Calculated properties

compound; symmetry; case; functional; remark; result
Sr2Ca2SbBiSe; I4mm; -; PBEsol; -; cell volume per atom 34.3 Å³/atom
C20H18; C2; -; LDA; -; calculated minimum direct energy gap 3.032 eV
Ba4Co4SiGe3; I4mm; +1% biaxial strain in the (001) plane, other dimensions held; r2SCAN; -; "mean NN distance 2.632 Å; distance from germanium to the closest atom in its first coordination shell 2.339 Å; distance from germanium to the furthest atom in its first coordination sphere 2.341 Å"
ZnCrO2; Cmmm; -; PET-OMat-S (machine-learned potential); doubtful: it relaxed to a cell whose proportions differ from the given one's by over 8%; cell volume per atom 11.0 Å³/atom
Sr2As2O2Se3; C2/m; -; HSE06; -; cell volume per atom 22.3 Å³/atom
Gd3In3Si; Imm2; -; r²SCAN+SOC; -; net magnetization 3.26 μB per atom
Nb2CN; P-3m1; +1.5% biaxial strain in the (10-10) plane; rev-vdW-DF2; -; density of states within about 0.4 eV of the Fermi energy 0.409 states/eV per atom
Ti3Ru3Si2Ge; P-6; -; HSE06; -; density of states within about 0.2 eV of the Fermi energy 0.380 states/eV per atom
Rb5CuBiP; R3m; -; r2SCAN; -; calculated minimum direct energy gap 1.023 eV
Cu4AgAl5; P4/mmm; +2.4% uniaxial strain along [110]; PBEsol; -; density of states within about 0.2 eV of the Fermi energy 0.312 states/eV per atom
Sc4As2PSe; P4/mmm; -; PBEsol; -; "elastic tensor component C33 223.3 GPa; elastic tensor component C44 47.14 GPa; Poisson's ratio from the Hill-averaged bulk and shear moduli 0.234; vL (polycrystal) 6.175 km s⁻¹; polycrystalline shear wave velocity 3.637 km s⁻¹; θD from elastic constants 447.6 K"
Mg5ZnSTe5; P3m1; -; PBEsol; -; θD from elastic constants 196.9 K
MnF6; R-3; -; r²SCAN+D3(BJ); -; highest spin moment of any atom 1.096 Bohr magnetons
Cs6OSe2; P-3m1; at 0.5 GPa; HSE06; -; average electron effective mass 0.33 m_e
TeAsI; P2_1/m; +1.2% biaxial strain in the (100) plane; CAM-B3LYP; -; calculated minimum direct energy gap 3.461 eV
PdAsSe; P213; -; rSCAN; -; density of states within about 0.4 eV of the Fermi energy 0.428 states/eV per atom
Mn2Cr3AlS8; R-3m; -; r2SCAN; -; "a 7.147 Å; cell length c 17.46 Å; crystallographic density Dx 3.542 g/cc; mean NN distance 2.394 Å"
Sc4CPb2; I4/mmm; -; PBEsol; -; calculated electronic band gap 0.00 eV
LaCoPb6; P4/mmm; -; PBEsol; -; calculated electronic band gap 0.00 eV
Sc3CoAg2; P4/mmm; -; PET-OMat-S (machine-learned potential); -; "elastic tensor component C44 45.26 GPa; Poisson's ratio from the Hill-averaged bulk and shear moduli 0.334; vL (polycrystal) 4.651 km s⁻¹; polycrystalline shear wave velocity 2.323 km s⁻¹; θD from elastic constants 292.9 K"
Al3N2As; I-4m2; -; r²SCAN-L; -; density of states within about 0.2 eV of the Fermi energy 0.059 states/eV per atom
ordered Si0.2Ge0.8; R-3m; -; mBJ; -; hole eff. mass (directional harmonic avg.) 0.130 m_e
ScNi6Zn; P-6m2; -; SevenNet-l3i5 (machine-learned potential); -; "elastic tensor component C44 47.71 GPa; Poisson's ratio from the Hill-averaged bulk and shear moduli 0.369; vL (polycrystal) 5.388 km s⁻¹; polycrystalline shear wave velocity 2.457 km s⁻¹; θD from elastic constants 360.1 K"
ordered HgSe0.75S0.25; Cc; -; HSE12; doubtful: it includes the strain energy of another functional's geometry; relative energy vs. Pm ordering 0.899 meV atom⁻¹